Calculated properties

Calculations on Pd2Ag7Cu3Sn4 (Pm) with PBEsol yield a cell volume per atom of 16.7 Å^3/atom.